DFT results

Experimentally, Mo2S3 (P21/m) has a density of 5.91 g/cm³ (monoclinic). At the r2SCAN+rVV10 level, Mo₂S₃ (molybdenum sesquisulfide) (#11) shows a density of 5.81 g/cm³, an energy above competing phases of 51 meV/atom, a cohesive energy of 5.09 eV/atom and a states at Fermi level of 0.34 per eV per atom.

As measured, NiSi (Pnma) has a density of 5.97 g/cm³ (orthorhombic, calculated from X-ray lattice constants). According to r²SCAN, MnP-type nickel monosilicide has a density of 6.06 g/cm³, an energy above competing phases of -28 meV/atom, a cohesive energy of 5.14 eV/atom and a states at Fermi level of 0.25 per eV per atom.

At the r²SCAN level, Cu2GeSe2S (Imm2) shows a density of 5.26 g/cm³, an energy above competing phases of 32 meV/atom and a states at Fermi level of 0.15 per eV per atom.

At the r2SCAN+rVV10 level, TiV2 (I4/mmm) shows a density of 5.44 g/cm³, an energy above competing phases of -7 meV/atom, a cohesive energy of 4.94 eV/atom and a states at Fermi level of 1.02 per eV per atom.

At the r2SCAN+rVV10 level, Tl4Sb (P4/mcc) shows a density of 10.20 g/cm³, an energy above competing phases of 72 meV/atom, a cohesive energy of 2.40 eV/atom and a states at Fermi level of 0.58 per eV per atom.

At the PBE0 level, NiSi₁₆N₃₁ (#146) shows a density of 4.40 g/cm³ and an energy above competing phases of 504 meV/atom.

As measured, TiCu (amorphous) has a density of 6.25 g/cm³. At the r²SCAN level, gamma-TiCu (#129) shows a density of 6.56 g/cm³, a cohesive energy of 4.43 eV/atom and a states at Fermi level of 0.584 per eV per atom.

As measured, CuGaSe2 (I-42d) has a density of 5.56 g/cm³ (chalcopyrite) and a cohesive energy of 3.456 eV per atom (mass spectrometry). At the r²SCAN level, chalcopyrite copper gallium diselenide (#122) shows a density of 5.55 g/cm³, an energy above competing phases of -43 meV/atom and a cohesive energy of 3.52 eV/atom.

At the r2SCAN+U level, Ba24CoV7O40 (Imm2) shows a density of 5.72 g/cm³ and an energy above competing phases of 22 meV/atom.

According to r²SCAN, Y₃SnC (#221) has a density of 5.66 g/cm³, an energy above competing phases of -33 meV/atom, a cohesive energy of 5.43 eV/atom and a states at Fermi level of 0.44 per eV per atom.

At the r²SCAN level, Ba24Nb15O60(SO4) (R3m) shows a density of 5.30 g/cm³, an energy above competing phases of 48 meV/atom, a cohesive energy of 6.27 eV/atom and a states at Fermi level of 0.18 per eV per atom.

At the HSEsol level, Be₈Si₈Sb₁₅Te (#5) shows a density of 4.90 g/cm³ and an energy above competing phases of 81 meV/atom.

When Cu2HgSnTe4 (I-42m) is measured, the density is 6.81 g/cm³ (tetragonal, calculated from lattice parameters, X-ray diffraction). According to PBEsol, Cu₂HgSnTe₄ (#121) has a density of 6.74 g/cm³, an energy above competing phases of 21 meV/atom and a states at Fermi level of 0.07 per eV per atom.

At the r²SCAN level, Y₁₆HgSi₃₁ (#42) shows a density of 4.47 g/cm³, an energy above competing phases of 92 meV/atom, a cohesive energy of 4.95 eV/atom and a states at Fermi level of 0.52 per eV per atom.

At the r2SCAN+rVV10 level, Ca₂BiVO₆ (#36) shows a density of 5.02 g/cm³, an energy above competing phases of -41 meV/atom and a cohesive energy of 5.65 eV/atom.

At the r²SCAN level, BaBi₃ (#12) shows a density of 8.27 g/cm³, an energy above competing phases of 18 meV/atom, a cohesive energy of 2.80 eV/atom and a states at Fermi level of 0.21 per eV per atom.

At the PBEsol level, LaPdCuGa₂ (#129) shows a density of 8.01 g/cm³, an energy above competing phases of 23 meV/atom and a states at Fermi level of 0.71 per eV per atom.

According to r²SCAN, PtCd (P4/mmm) has a density of 15.00 g/cm³, an energy above competing phases of -55 meV/atom, a cohesive energy of 3.77 eV/atom and a states at Fermi level of 0.25 per eV per atom.

At the r²SCAN level, Lu₂Mn₂O₇ (#227) shows a density of 8.08 g/cm³, an energy above competing phases of -81 meV/atom and a cohesive energy of 6.11 eV/atom.

According to r2SCAN+rVV10, Bi3ScS6 (R-3) has a density of 5.51 g/cm³, an energy above competing phases of 61 meV/atom and a cohesive energy of 3.84 eV/atom.

At the r²SCAN level, Sc4Ru3Ga (R-3m) shows a density of 6.84 g/cm³, an energy above competing phases of 7 meV/atom, a cohesive energy of 5.38 eV/atom and a states at Fermi level of 0.49 per eV per atom.

Experiment gives Bi2Te3 (R-3m) a density of 7.7 g/cm³ (300 K). At the r2SCAN+D4 level, rhombohedral Bi2Te3 (R-3m) (no spin) shows a density of 7.51 g/cm³.

At the r²SCAN level, La₂MgO₄ (#64) shows a density of 6.32 g/cm³, an energy above competing phases of 35 meV/atom and a cohesive energy of 6.44 eV/atom.

According to r2SCAN+D4, GeSiS₃ (#14) has a density of 2.79 g/cm³ and an energy above competing phases of 23 meV/atom.